Simulation summary

* amorphous InGaZnO4, In atom (bonded to 4 O; 2.97 Å from the defect) at an O vacancy holding two H (charge +2; as one H on metal and a hydroxyl; the missing O was bonded to 3 In and 1 Zn; nearest metals Zn at 1.7 Å, In at 2.2 Å, In at 2.3 Å, In at 2.5 Å and Zn at 3.0 Å): r2SCAN meta-GGA (remark: not checked against measurements; a learned potential made the glass; without the cell's charged background, about 0.2 eV higher per unit of positive charge; with the core hole its sign may differ) initial-state In 1s core-level binding energy shift relative to the In average in the defect-free film 0.65 eV, defect-induced initial-state shift in the In 1s binding energy of the same atom 0.15 eV